DFT results

Formula  Symmetry  Functional  Formation enthalpy [eV per atom]
CuSb3Zr5  #193  r²SCAN  -0.78
S2Se2TaTl3  #42  r2SCAN+rVV10  -0.74
AlAu2Hf  #225  r²SCAN  -0.52
Be2GeN4Si  #31  HSE06  -1.00